interstitial H in a non-crystalline In-Ga-Sn mixed oxide (In:Ga:Sn = 1:1:1 by moles of metal), mean over sites; DFT-r2SCAN (remark: a learned potential made the glass; not checked against measurements; leaves out levels buried in the valence band, so may be too shallow; some of its traps are shallow in r2SCAN, and may ionise in a larger cell); filled Kohn-Sham defect level relative to the conduction band minimum (charge -1, as a hydroxyl beside two trapped electrons): -0.32 eV
interstitial H in amorphous Ga-Sn oxide (Ga:Sn = 1:1), mean over sites; DFT-HSE06 (remark: a learned potential made the glass; not checked against measurements; leaves out levels buried in the valence band, so may be too shallow; some of its traps are shallow in r2SCAN, and may ionise in a larger cell); filled Kohn-Sham defect level relative to the conduction band minimum (charge -1, as a hydroxyl beside two trapped electrons): -0.91 eV
an O vacancy holding one H in amorphous SnO2, mean over 3 sites with 2 Sn around the site; DFT-HSE06 (remark: a learned potential made the glass; not checked against measurements; leaves out levels buried in the valence band; some of its traps are shallow in r2SCAN, and may ionise in a larger cell); filled Kohn-Sham defect level relative to the conduction band minimum (charge -1): -0.80 eV
single H trapped at an O vacancy in amorphous Sn–Zn–O with an Sn:Zn cation ratio of 2:1, mean over sites; DFT-r2SCAN (remark: a learned potential made the glass; not checked against measurements; leaves out levels buried in the valence band, so may be too shallow; some of its traps are shallow in r2SCAN, and may ionise in a larger cell); filled Kohn-Sham defect level relative to the conduction band minimum (charge -1): -0.20 eV
single H trapped at an O vacancy in amorphous In–Si–O with an In:Si cation ratio of 14:1, mean over 5 sites with 4 In around the site; DFT-HSE06 (remark: a learned potential made the glass; not checked against measurements; leaves out levels buried in the valence band; some of its traps are shallow in r2SCAN, and may ionise in a larger cell); filled Kohn-Sham defect level relative to the conduction band minimum (charge -1): -0.45 eV
oxygen vacancy in amorphous indium–gallium–magnesium oxide (In:Ga:Mg atomic ratio 1:1:1), mean over sites; HSE06 (relaxed in HSE06) (remark: a learned potential made the glass; probably too shallow; leaves out levels buried in the valence band, so may be too shallow); filled Kohn-Sham defect level relative to the conduction band minimum (charge 0): -1.74 eV
oxygen vacancy in amorphous indium–tungsten–zinc oxide (In:W:Zn atomic ratio 3:1:2), mean over 3 sites with 2 In + 1 Zn around the O site; DFT-HSE06 (remark: a learned potential made the glass; probably too shallow; leaves out levels buried in the valence band; some of its traps are shallow in r2SCAN, and may ionise in a larger cell); filled Kohn-Sham defect level relative to the conduction band minimum (charge 0): -1.96 eV
H interstitial in an amorphous Sn-Zn mixed oxide (Sn:Zn = 1:2 by moles of metal), mean over sites; DD-PBE0 (remark: a learned potential made the glass; not checked against measurements; leaves out levels buried in the valence band, so may be too shallow; some of its traps are shallow in r2SCAN, and may ionise in a larger cell); filled Kohn-Sham defect level relative to the conduction band minimum (charge -1, as a hydroxyl beside two trapped electrons): -1.76 eV
H interstitial in an amorphous In-Nb mixed oxide (In:Nb = 5:1 by moles of metal), mean over sites; DFT-r2SCAN (remark: a learned potential made the glass; not checked against measurements; leaves out levels buried in the valence band, so may be too shallow; some of its traps are shallow in r2SCAN, and may ionise in a larger cell); filled Kohn-Sham defect level relative to the conduction band minimum (charge -1, as a hydroxyl beside two trapped electrons): -0.76 eV
V_O in a-In-Ti-O (In:Ti = 5:1), mean over 4 sites with 4 In around the O site; DFT-HSE06 (remark: a learned potential made the glass; probably too shallow; leaves out levels buried in the valence band; some of its traps are shallow in r2SCAN, and may ionise in a larger cell); filled Kohn-Sham defect level relative to the conduction band minimum (charge 0): -1.09 eV
one H atom captured in an O vacancy in a-InAlZnO_x (In:Al:Zn = 3:1:2), mean over sites; HISS (remark: a learned potential made the glass; not checked against measurements; leaves out levels buried in the valence band, so may be too shallow; some of its traps are shallow in r2SCAN, and may ionise in a larger cell); filled Kohn-Sham defect level relative to the conduction band minimum (charge -1): -1.27 eV